SrZn(SO4)2 in R-3 was studied in r²SCAN, where its electron density-of-states effective mass equals 0.52 m₀, its effective density of states for electrons at room temperature equals 9.5e+18 cm^-3, its CB1–CB2 separation equals 2.26 eV, its mh equals 4.2 m₀, its mh* (DOS) equals 18 m₀ and its VB effective density of states at room temperature equals 1.9e+21 cm^-3.

Within r2SCAN+rVV10, PaPb₂Rb₃S₆ in C2/m, no. 12 is found to have an electron density-of-states effective mass of 18 m₀, an effective density of states for electrons at room temperature of 1.9e+21 cm^-3, a CB1–CB2 separation of 0.12 eV, a mh of 1.0 m₀, a mh* (DOS) of 2.5 m₀ and a VB effective density of states at room temperature of 9.7e+19 cm^-3.